[r2SCAN] NiPd5 (No. 123): magnetization M = 0.46 μB per atom
[r2SCAN] Mo3Ni20B6 (No. 12), (001) face, no spin: surface energy σ = 2.41 J m-2
[r2SCAN+U] CaFe4O7 (P-3): formation energy per atom = -1.96 eV per atom
[r2SCAN] Pd5Cu2Ga (No. 123): calculated density = 10.85 g/cm3, energy relative to competing phases = 41 meV/atom, cohesive energy per atom = 4.18 eV per atom, density of states at the Fermi level = 0.39 per eV per atom